First-principles data

1. ZnS (space group No. 186): r2SCAN dE_g/dP 58.4 meV/GPa, calculated V(dE_g/dV) -4.59 eV, calculated volume deformation potential of the minimum direct band gap -4.59 eV, inverse volume compressibility 78.6 GPa; vs experiment: ZnS (phase not stated): pressure slope of the gap 64 meV/GPa (linear coefficient); ZnS (sphalerite, F-43m): bulk modulus 76.5 GPa (isothermal)
2. C24H20N2O12 (space group No. 2): r²SCAN+rVV10 dE_g/dP -62.2 meV/GPa, calculated V(dE_g/dV) 0.90 eV, calculated volume deformation potential of the minimum direct band gap 0.37 eV, inverse volume compressibility 14.5 GPa
3. Rb5SiAs3 (space group No. 62): r²SCAN+rVV10 dE_g/dP 20.5 meV/GPa, calculated V(dE_g/dV) -0.39 eV, calculated volume deformation potential of the minimum direct band gap -2.76 eV, inverse volume compressibility 19.1 GPa
4. KTl2MoF6 (space group Fm-3m): r²SCAN+U dE_g/dP 9.3 meV/GPa, calculated V(dE_g/dV) -0.40 eV, calculated volume deformation potential of the minimum direct band gap -0.40 eV, slope of ln(magnetic moment) vs. ln(volume) 0.01, inverse volume compressibility 43.1 GPa
5. Sb2Te2S (space group No. 62): r²SCAN+rVV10 dE_g/dP -208 meV/GPa, calculated V(dE_g/dV) 3.76 eV, calculated volume deformation potential of the minimum direct band gap 3.22 eV, inverse volume compressibility 18.0 GPa
6. Ba3As2 (space group P-3m1): r²SCAN+rVV10 dE_g/dP -86.6 meV/GPa, calculated V(dE_g/dV) 2.87 eV, calculated volume deformation potential of the minimum direct band gap 2.99 eV, inverse volume compressibility 33.1 GPa
7. Cu2HfSe3 (space group No. 11): r²SCAN+rVV10 dE_g/dP -31.2 meV/GPa, calculated V(dE_g/dV) 0.81 eV, calculated volume deformation potential of the minimum direct band gap 0.63 eV, inverse volume compressibility 26.0 GPa
8. ordered In0.5Al0.5PS4 (space group No. 16): r²SCAN+rVV10 dE_g/dP 45.9 meV/GPa, calculated V(dE_g/dV) -0.44 eV, calculated volume deformation potential of the minimum direct band gap -0.51 eV, inverse volume compressibility 9.7 GPa
9. CuMg2V2O8 (space group No. 14): r2SCAN dE_g/dP -41.4 meV/GPa, calculated V(dE_g/dV) 4.48 eV, slope of ln(magnetic moment) vs. ln(volume) 0.07, inverse volume compressibility 108 GPa
10. Cs2Cu3SnF12 (space group No. 14): r2SCAN dE_g/dP -10.1 meV/GPa, calculated V(dE_g/dV) 0.32 eV, calculated volume deformation potential of the minimum direct band gap 0.34 eV, slope of ln(magnetic moment) vs. ln(volume) -0.06, inverse volume compressibility 32.0 GPa
11. glaucochroite (CaMnSiO4): r²SCAN+U dE_g/dP 10.4 meV/GPa, calculated V(dE_g/dV) -1.13 eV, calculated volume deformation potential of the minimum direct band gap -0.99 eV, slope of ln(magnetic moment) vs. ln(volume) 0.05, inverse volume compressibility 108 GPa
12. Sr3AlSb3 (space group Cmce): r²SCAN+rVV10 dE_g/dP -39.2 meV/GPa, calculated V(dE_g/dV) 1.51 eV, calculated volume deformation potential of the minimum direct band gap 1.51 eV, inverse volume compressibility 38.6 GPa; vs experiment: bulk modulus 34.2 GPa (speed of sound)
13. Ca4EuO(BO3)3 (space group No. 8): r2SCAN dE_g/dP 6.2 meV/GPa, calculated V(dE_g/dV) -0.65 eV, calculated volume deformation potential of the minimum direct band gap -1.05 eV, slope of ln(magnetic moment) vs. ln(volume) 0.12, inverse volume compressibility 105 GPa
14. CoSbS (space group P213): r2SCAN dE_g/dP 0.4 meV/GPa, calculated V(dE_g/dV) -0.05 eV, calculated volume deformation potential of the minimum direct band gap -0.09 eV, inverse volume compressibility 119 GPa
15. Bi5O7(NO3) (space group No. 14): r2SCAN dE_g/dP -140 meV/GPa, calculated V(dE_g/dV) 4.89 eV, inverse volume compressibility 34.8 GPa
16. Ag2MgSiSe3S (space group No. 8): r2SCAN dE_g/dP 55.4 meV/GPa, calculated V(dE_g/dV) -3.08 eV, calculated volume deformation potential of the minimum direct band gap -2.81 eV, inverse volume compressibility 55.7 GPa
17. Cu2FeCrO4 (space group P-3m1): r²SCAN+U dE_g/dP -4.3 meV/GPa, calculated V(dE_g/dV) 0.68 eV, calculated volume deformation potential of the minimum direct band gap 0.68 eV, slope of ln(magnetic moment) vs. ln(volume) 0.13, inverse volume compressibility 158 GPa
18. C10H8Br2CdN2 (space group No. 50): r²SCAN+rVV10 dE_g/dP -158 meV/GPa, calculated V(dE_g/dV) 2.76 eV, calculated volume deformation potential of the minimum direct band gap 1.01 eV, inverse volume compressibility 17.4 GPa
19. Pr4O4Se3 (space group No. 38): r2SCAN (remark: 4f levels left out) dE_g/dP 14.2 meV/GPa, calculated V(dE_g/dV) -1.20 eV, calculated volume deformation potential of the minimum direct band gap -1.20 eV, inverse volume compressibility 84.6 GPa
20. Na3BaSr2Sb3 (space group No. 38): r²SCAN+rVV10 dE_g/dP -29.4 meV/GPa, calculated V(dE_g/dV) 0.92 eV, calculated volume deformation potential of the minimum direct band gap 0.92 eV, inverse volume compressibility 31.3 GPa
21. SrSO4 (space group Cmcm): r2SCAN dE_g/dP 88.3 meV/GPa, calculated V(dE_g/dV) -5.06 eV, calculated volume deformation potential of the minimum direct band gap -5.25 eV, inverse volume compressibility 57.3 GPa; vs experiment: SrSO4 (Pnma): bulk modulus 82 GPa
22. C7H6BFO2 (space group No. 2): r²SCAN+rVV10 dE_g/dP -188 meV/GPa, calculated V(dE_g/dV) 2.20 eV, calculated volume deformation potential of the minimum direct band gap 0.71 eV, inverse volume compressibility 11.7 GPa
23. AlSb (space group P42/mnm): r²SCAN+rVV10 dE_g/dP 15.0 meV/GPa, calculated V(dE_g/dV) -0.77 eV, calculated volume deformation potential of the minimum direct band gap 1.92 eV, inverse volume compressibility 51.5 GPa; vs experiment: AlSb (F-43m): pressure slope of the gap -16 meV/GPa, bulk modulus 59.2 GPa (298 K, adiabatic)
24. YFeGe2O7 (space group No. 12): r²SCAN+U dE_g/dP -3.3 meV/GPa, calculated V(dE_g/dV) 0.35 eV, calculated volume deformation potential of the minimum direct band gap 0.14 eV, slope of ln(magnetic moment) vs. ln(volume) 0.04, inverse volume compressibility 106 GPa
25. Cs2ThBr4Cl2 (space group No. 12): r²SCAN+rVV10 dE_g/dP -32.7 meV/GPa, calculated V(dE_g/dV) 0.45 eV, calculated volume deformation potential of the minimum direct band gap 0.45 eV, inverse volume compressibility 13.6 GPa
26. Ba5Ga4Te4S7 (space group Imm2): r²SCAN+rVV10 dE_g/dP 7.0 meV/GPa, calculated V(dE_g/dV) -0.27 eV, calculated volume deformation potential of the minimum direct band gap -0.27 eV, inverse volume compressibility 38.7 GPa
27. Ca2YNbO6 (space group No. 12): r2SCAN dE_g/dP 14.7 meV/GPa, calculated V(dE_g/dV) -2.25 eV, calculated volume deformation potential of the minimum direct band gap -2.25 eV, inverse volume compressibility 153 GPa
28. Ba5As2OSe (space group Cmc21): r²SCAN+rVV10 dE_g/dP -23.1 meV/GPa, calculated V(dE_g/dV) 0.71 eV, calculated volume deformation potential of the minimum direct band gap 0.71 eV, inverse volume compressibility 30.7 GPa
29. Zr2TiNi4Sb4 (space group No. 121): r2SCAN dE_g/dP -1.1 meV/GPa, calculated V(dE_g/dV) 0.13 eV, calculated volume deformation potential of the minimum direct band gap -1.03 eV, inverse volume compressibility 119 GPa
30. Bi2CoTiO6 (space group No. 146): r²SCAN+U dE_g/dP -44.7 meV/GPa, calculated V(dE_g/dV) 4.32 eV, calculated volume deformation potential of the minimum direct band gap 2.01 eV, slope of ln(magnetic moment) vs. ln(volume) 0.02, inverse volume compressibility 96.7 GPa
31. Ca3SeS2 (space group P-3m1): r2SCAN dE_g/dP -41.6 meV/GPa, calculated V(dE_g/dV) 2.41 eV, calculated volume deformation potential of the minimum direct band gap 1.47 eV, inverse volume compressibility 58.0 GPa
32. Mg2InSbO6 (space group No. 146): r2SCAN dE_g/dP 43.3 meV/GPa, calculated V(dE_g/dV) -7.20 eV, calculated volume deformation potential of the minimum direct band gap -7.25 eV, inverse volume compressibility 166 GPa